First-principles data

Crystal, Symmetry, Case, Functional, Remark, E_form [eV]
shandite (Ni₃Pb₂S₂), -, "neutral V_Pb defect (8-fold site), 28-site supercell, all Δμ = 0 relative to the elemental phases", r²SCAN, -, 1.67
LiAlO2, P41212, "neutral Li vacancy, 32-atom cell, from the pure elements", PBEsol, -, 5.36
Si7Ge, P-43m, "neutral Ge-on-Si antisite (next to 1 Ge and 3 Si), 32-atom cell, Ge-rich", PBE, doubtful: it includes the strain energy of another functional's geometry, 0.07
TiSnS₄, "P3m1, trigonal", "neutral V_Ti defect, 24-site supercell, all Δμ = 0 relative to the elemental phases", MACE-MPA-0+D3(BJ) (machine-learned potential), -, 7.11